When Ni substituting for Cu in Au2Cu in P-3m1 (1 in 9) is calculated with PBE, the N(E) within ~0.4 eV of EF is 0.372 states/eV per atom. When a Se-on-S substitution (SeS) (3-fold site) in Chevrel-phase Mo6SnS8 (12.5% Se substitution) is calculated with PW91 (remark: doubtful), the N(E) within ~0.4 eV of EF is 0.474 states/eV per atom. When K2Bi3Pb in R-3m is calculated with vdW-DF-cx (remark: doubtful: the k-mesh, or the interpolation on it, may be too coarse), the N(E) within ~0.4 eV of EF is 0.379 states/eV per atom. When a neutral Ag-on-Au antisite defect (AgAu) (next to 6 Ag and 6 Au) in Au3Ag3In2 in P2 (periodic cell with 32 atoms) is calculated with r2SCAN, the N(E) within ~0.4 eV of EF is 0.276 states/eV per atom. We ran PBEsol on ordered HfZr1.5Ti0.5CN2 in Amm2 (remark: doubtful: the k-mesh, or the interpolation on it, may be too coarse) and found that its N(E) within ~0.4 eV of EF is 0.289 states/eV per atom. When a Ga-on-Fe substitution (GaFe) in a sheet of iron(II) iodide (FeI2) (+0.5% in-plane biaxial strain, 14.3% Ga doping) is calculated with PBE (remark: not the ground state; doubtful: the average over energy may be far from the value at the Fermi level itself, and can even change the other way), the N(E) within ~0.4 eV of EF is 0.774 states/eV per atom. When a C-on-N substitution (CN) (next to 2 Mo and 4 Ti) in Ti4MoN5 in C2/m (substituted fraction x = 1/15) is calculated with PBEsol, the N(E) within ~0.4 eV of EF is 0.398 states/eV per atom. We ran LDA on a neutral vacant Mo site (VMo) in ZrMoSi in Fmmm (periodic cell with 24 atoms) and found that its N(E) within ~0.4 eV of EF is 0.690 states/eV per atom. We ran PBEsol on Hf4Ti3N7 in R-3m and found that its N(E) within ~0.4 eV of EF is 0.345 states/eV per atom. When a neutral interstitial H atom (H_{i}) in RhPt in R-3m (periodic cell with 32 atoms) is calculated with PBEsol, the N(E) within ~0.4 eV of EF is 1.502 states/eV per atom. We ran PBEsol on Zr2CN in R-3m and found that its N(E) within ~0.4 eV of EF is 0.250 states/eV per atom. We ran PBEsol on Ga substituting for Fe in Fe2CoPd in P4/mmm (1 in 16) and found that its N(E) within ~0.4 eV of EF is 0.816 states/eV per atom, its spin polarization near the Fermi level is -53.63 %, its net spin magnetisation per cell is 57.01 μ_B and its highest spin moment of any atom is 2.804 μ_B. When GaVTe4 in P2/m is calculated with LDA, the N(E) within ~0.4 eV of EF is 0.700 states/eV per atom and the highest spin moment of any atom is 0.000 μ_B. When C substituting for N (next to 2 Mo and 4 Nb) in NbMoN2 in Pmm2 (25% C) is calculated with PBE, the N(E) within ~0.4 eV of EF is 0.257 states/eV per atom. We ran PBE on Mo substituting for W in hexagonal WC in P-6m2 (12.5% Mo) and found that its N(E) within ~0.4 eV of EF is 0.159 states/eV per atom. We ran r2SCAN on ordered Hf0.4Zr0.2Ti0.4N in Imm2 and found that its N(E) within ~0.4 eV of EF is 0.391 states/eV per atom.